Calculated properties

| Compound | Space group | Method | Density of states within about 0.2 eV of the Fermi level [states/eV per atom] |
|---|---|---|---|
| Hf2RhAu3 | P4mm | hybrid DFT (HSE06) | 0.333 |